First-principles data

r2SCAN+rVV10 predicts that tetragonal (P42/nmc) Hf₀.₅Zr₀.₅O₂:Ca with Ca at a cation-site fraction of 3.12% and compensating V_O at an O-site fraction of 1.56% (in-plane cell vectors of the polar phase's (001) plane scaled by -2% biaxial strain, own orientation of lowest energy, one special quasi-random Zr₁₆Hf₁₅CaO₆₃ cell) has an effective coordination number (ECN) of Ca of 6.7, an average first-shell bond length of Ca of 2.312 Å, an effective coordination number (ECN) of Hf of 6.5, an average first-shell bond length of Hf of 2.128 Å, an effective coordination number (ECN) of Zr of 6.6 and an average first-shell bond length of Zr of 2.147 Å. r2SCAN+rVV10 predicts that the polar Pca2₁ phase of ZrO₂ with 6.25 cat.% In and compensating vacancies on 1.56% of O sites ((111)-oriented film at 0% biaxial strain, single Zr₃₀In₂O₆₃ special quasirandom structure) (remark: not checked against measurements) has a unit-cell dimension a of 5.276 Å, a lattice constant b of 5.069 Å and a cell parameter c of 5.096 Å. HSE06 gives the P21/c monoclinic phase of HfO₂ with In dopants at 6.25% of cation sites and charge-neutralizing O vacancies at 1.56% of sites (relaxed lattice parameters and positions (zero stress), one Hf₃₀In₂O₆₃ SQS, no configurational averaging) (remark: not checked against measurements) an average high-frequency dielectric constant ε_∞ of 4.23. ωB97M(2)//PBE0-D3(BJ) gives the gas-phase reaction In(NiPr2)3 → In(NiPr2)2 + NiPr2 (remark: not checked against measurements) a reaction enthalpy for bond cleavage at 298 K of 229.5 kJ mol⁻¹. CCSD(T)//ωB97X-D3(BJ) predicts that the ionizing collision of an electron with a free SbS₂ molecule producing SbS + S⁺ + 2e (remark: not checked against measurements) has a thermodynamic threshold energy at 0 K of 12.61 eV. DD-PBE0 on HSE06 geometries predicts that Ta at an interstitial site in beta-Si₃N₄ [P6₃/m, no. 176] (charge +2, spin 3/2, about S6 symmetry, nucleus: N with 3 Si at 1.72 to 1.74 Å, 3.28 Å from the atom with the most spin, mean of 6 alike) has a ¹⁴N isotropic hyperfine coupling constant of 1.57 MHz, a ¹⁴N dipolar HFCC A_dip (A∥ = A_iso + 2A_dip) of 0.46 MHz, a C_Q(¹⁴N) of -2.30 MHz and a N↑ − N↓ in the atom's Voronoi cell of 0.035 electrons. r2SCAN+rVV10 predicts that Pd_N defect in a freestanding h-BN monolayer (remark: a lower bound, as the guest's own compounds aren't counted; not checked against measurements) has a neutral defect formation energy (B-rich, Pd from fcc Pd) of 4.62 eV and a neutral defect formation energy (N-rich, Pd from fcc Pd) of 7.31 eV. rev-vdW-DF2 gives the (213) surface of VAl3 [I4/mmm] (outer planes as cut: V/Al/Al/Al at depths of 0.0/0.4/0.7/1.1 Å, axes: 3.8 × 3.8 × 8.3 Å) (remark: not checked against measurements) a γ_surf (at mid-range chemical potentials) of 2.36 J/m2, a γ_surf (Al-poor limit) of 2.26 J/m2 and a γ_surf (Al-rich limit) of 2.46 J/m2. PBE0-D3(BJ) on r2SCAN+rVV10 geometries predicts that the reaction Si-O + HF → Si-F + H-O of one molecule with one Si-O bond in amorphous phase of MgSiO₃ (min. found across such bonds) (remark: barely checked against measurements; a learned potential made the glass; probably about 0.2 eV too low, to judge by coupled cluster on molecules; the search is unsure in glasses with a metal; the molecule may have easier ways to react; the attacked bond doesn't fully break) has a reaction barrier measured from the free molecule and the empty glass of -0.18 eV. r2SCAN+rVV10//rev-vdW-DF2 gives the reaction SiBr3I* → SiBr2I* + Br* on Si-terminated C49-TiSi2(021) (axes a < c < b) (remark: the same calculation in rev-vdW-DF2 missed its lab check) an E_a from the adsorbed reactant of 0.30 eV and a transition-state energy referenced to the vapour-phase reactant of -0.18 eV. HSE06 (partly with r2SCAN force constants) + T-matrix and Boltzmann transport predicts that Sn on B's site in zinc-blende BP [F-43m] (charge +1, no free-carrier scattering) (remark: the same calculation in r2SCAN missed its lab check on dopants that give free carriers; from a small supercell, whose images affect the defect strongly) has a defect concentration at which κ_latt(300 K) is 10% below its defect-free value of 1.1e+18 per cm³ and a defect concentration at which κ_latt(300 K) is 50% below its defect-free value of 2.6e+19 per cm³. r2SCAN gives a substitutional O dopant in diamond (C) (lowest-energy configuration for each charge state) (remark: the spin is unsure) an Ω_rel at q = 0 of 4.3 Å³, a biaxial strain coefficient of the defect formation energy ((001) plane, tensile positive), lowest value over all orientations, charge state 0 of -271 meV/%, a largest (most positive or least negative) strain derivative of the formation energy among defect orientations, (001) biaxial tension, q = 0 of -102 meV/%, a lowest slope of formation energy vs. tensile strain among defect orientations, uniaxial stress along [110], charge 0 of -155 meV/% and a strain sensitivity of the defect formation energy under [110] uniaxial tensile stress, signed maximum over orientations (q = 0) of 54 meV/%. HSE06-D3(BJ)//r2SCAN+rVV10 predicts that the reaction O-H* + MoO2Cl2 → O-MoO2Cl* + HCl at a full inhibitor layer of butyltrihydroxysilane (bound by Si(nBu)(OH)3 + OH* → SiC4H11O3* + H2O; 3.6 per nm²) on amorphous Al₂O₃ with 7.2 OH/nm² (1.11 nm² surface unit cell) (remark: not checked against measurements; from a constrained structure, not a true saddle; one patch of a glass that a learned potential made; the slab has a lower form) has an apparent barrier (transition state vs. separated reactants) of 0.33 eV and an E_a from the adsorbed state of 1.09 eV. DD-r2SCAN gives Au at an interstitial site in baddeleyite-type HfO₂ (spin magnetic moments of 0 and 1 μB in charge states +3 and +2, respectively) (remark: one charge is never the lowest (negative U); from an extrapolated curve; such barriers missed their lab check, and real ones can be far lower) a classical e⁻ capture barrier (CCD curve crossing, q_initial = +3) of 1.19 eV. optB88-vdW//rev-vdW-DF2 predicts that dissociation of adsorbed N₂H₄ into 2 adsorbed NH₂ on Mo(110) (remark: not checked against measurements) has a reaction energy with each species adsorbed separately of -2.70 eV. r2SCAN predicts that Be-Zr co-doped wurtzite AlN with 4.17% Be and 4.17% Zr on the cation sites (unstressed single-domain crystal, disorder represented by a single Al₄₄Be₂Zr₂N₄₈ quasirandom cell) (remark: not checked against measurements) has a C11 of 384 GPa, a C12 of 137 GPa, a C13 of 112 GPa, a C33 of 352 GPa and a C44 of 117 GPa. r2SCAN+rVV10 predicts that initially clean m-ZrO₂(1̄11) with substitutional S_O at an areal density of 3.0 nm⁻² (surface unit cell of 1.33 nm²) (remark: from a provisional projection) has a mean ICOHP per S–Zr bond, added S with 3 Zr neighbours of -3.51 eV and a mean S-Zr bond order (ICOBI) for added S bonded to 3 Zr of 0.65. rev-vdW-DF2//r2SCAN+rVV10 predicts that (2,4-dimethylpentadienyl)(ethylcyclopentadienyl)ruthenium adsorbed on bare monoclinic WO3(001) (coverage 0.92 per nm², intact) (remark: not checked against measurements; the gap nearly closes, so it's sensitive to the cell and method) has an E_ads (negative for stable adsorption) of -1.30 eV. HSE06 on r2SCAN geometries predicts that an O atom (bonded to 3 In and 1 Ga; 2.73 Å from the defect) at an O vacancy (charge +2; the missing O was bonded to 2 In and 2 Ga; nearest metals In at 2.2 Å, Ga at 2.4 Å, In at 2.5 Å, Ga at 2.6 Å and Ga at 3.4 Å) in amorphous InGaO_x (In/Ga = 3/1) (remark: such values missed their lab check; a learned potential made the glass; includes a lasting rearrangement of the glass) has a nuclear quadrupole coupling constant C_Q of ¹⁷O of 2.38 MHz. r2SCAN+rVV10 predicts that wurtzite GaN with Ca on 16.7% of the cation sites and Si on 16.7% of the cation sites (stress-free, one quasi-random Ga32Ca8Si8N48 cell, uniform polarization reversal through the layered hexagonal structure) (remark: this method missed its lab check; real films switch at far lower fields) has an intrinsic coercive field from the maximum slope of the switching path, forward of 44.8 MV/cm and an intrinsic coercive field from the maximum slope of the switching path, backward of 47.9 MV/cm. r2SCAN gives FeScB₄ [Pbam, no. 55] (axis convention c < a < b) a length of lattice vector a of 5.748 Å, a lattice parameter b of 11.098 Å and a cell parameter along the c axis of 3.220 Å. ωB97X-D3(BJ) gives gaseous SiH(OCH3)2(CH2CH2CH3) a dipole moment μ of 0.96 D. r2SCAN+rVV10 predicts that HfCl4 adsorbed on a full inhibitor layer of CF3COOH (bound by CF3COOH → C2O2F3* + ½ H2; 6.3 per nm²), less one molecule per cell, on clean Ru(0001) (1.57 nm² surface unit cell) (remark: not checked against measurements) has a molecular adsorption energy (negative if bound) of -0.34 eV. PBE0-D3(BJ)//ωB97X-D3(BJ) gives the gas-phase EI fragmentation SiHFI₂ + e⁻ → [SiFI₂]⁺ + H + 2e⁻ (remark: not checked against measurements) a thermodynamic threshold energy at 0 K of 11.16 eV.